| formula | system | theory | remark | isotropic ²⁷Al HFCC [MHz] | ²⁷Al dipolar hyperfine coupling b (A_∥ = a_iso + 2b) [MHz] |
|---|---|---|---|---|---|
| wurtzite AlN | Hf-for-Al substitution adjacent to a Mg-for-Al substitution (Hf_Al–Mg_Al), charge +1, spin 1/2, about Cs symmetry, nucleus: Al with 4 N at 1.87 to 1.91 Å, 1.91 Å from the atom with the most spin | DD-PBE0 on HSE06 geometries | the isotropic part lacks core polarization | -26.9 | 1.06 |